DFT results

Calculations on holes in AuBS2 in C2/c with r2SCAN + spin-orbit coupling yield a Seebeck coefficient at 600 K (doping 1e+18 per cm³) of 611 μV/K, a Seebeck coefficient at 600 K (doping 1e+19 per cm³) of 414 μV/K, a Seebeck coefficient at 600 K (doping 1e+20 per cm³) of 223 μV/K and a Seebeck coefficient at 600 K (doping 1e+21 per cm³) of 69 μV/K.
Calculations on CB electrons in AsCdPSn in R3m with HSE06 + spin-orbit coupling yield a Seebeck coefficient at 600 K (doping 1e+18 per cm³) of -35 μV/K, a Seebeck coefficient at 600 K (doping 1e+19 per cm³) of -68 μV/K and a Seebeck coefficient at 600 K (doping 1e+20 per cm³) of -61 μV/K.
With HSE06 + spin-orbit coupling, we obtain for CB electrons in GeLi2S4Zn in Pc a Seebeck coefficient at 600 K (doping 1e+18 per cm³) of -704 μV/K, a Seebeck coefficient at 600 K (doping 1e+19 per cm³) of -506 μV/K, a Seebeck coefficient at 600 K (doping 1e+20 per cm³) of -308 μV/K and a Seebeck coefficient at 600 K (doping 1e+21 per cm³) of -118 μV/K.
With HSE06 + spin-orbit coupling, we obtain for p-type conduction in BiSiTe3 in P-31m a Seebeck coefficient at 600 K (doping 1e+18 per cm³) of 255 μV/K, a Seebeck coefficient at 600 K (doping 1e+19 per cm³) of 317 μV/K, a Seebeck coefficient at 600 K (doping 1e+20 per cm³) of 173 μV/K and a Seebeck coefficient at 600 K (doping 1e+21 per cm³) of 73 μV/K.
With r2SCAN + spin-orbit coupling, we obtain for CB electrons in N3PZr in C2/c a Seebeck coefficient at 600 K (doping 1e+18 per cm³) of -670 μV/K, a Seebeck coefficient at 600 K (doping 1e+19 per cm³) of -472 μV/K, a Seebeck coefficient at 600 K (doping 1e+20 per cm³) of -276 μV/K and a Seebeck coefficient at 600 K (doping 1e+21 per cm³) of -93 μV/K.
Calculations on p-type conduction in AlIn2N3 in Cmc21 with r2SCAN + spin-orbit coupling yield a Seebeck coefficient at 600 K (doping 1e+18 per cm³) of 748 μV/K, a Seebeck coefficient at 600 K (doping 1e+19 per cm³) of 550 μV/K, a Seebeck coefficient at 600 K (doping 1e+20 per cm³) of 354 μV/K and a Seebeck coefficient at 600 K (doping 1e+21 per cm³) of 174 μV/K.
With r2SCAN + spin-orbit coupling, we obtain for CB electrons in ordered Hf0.875Ti0.125O2 in P-1 (remark: The electrons are so heavy that they may hop rather than move in bands, which the calculation assumes) a Seebeck coefficient at 600 K (doping 1e+18 per cm³) of -771 μV/K, a Seebeck coefficient at 600 K (doping 1e+19 per cm³) of -572 μV/K, a Seebeck coefficient at 600 K (doping 1e+20 per cm³) of -373 μV/K and a Seebeck coefficient at 600 K (doping 1e+21 per cm³) of -170 μV/K.
With r2SCAN + spin-orbit coupling, we obtain for CB electrons in GeO6Ti2 in Ibam a Seebeck coefficient at 600 K (doping 1e+18 per cm³) of -776 μV/K, a Seebeck coefficient at 600 K (doping 1e+19 per cm³) of -578 μV/K, a Seebeck coefficient at 600 K (doping 1e+20 per cm³) of -382 μV/K and a Seebeck coefficient at 600 K (doping 1e+21 per cm³) of -202 μV/K.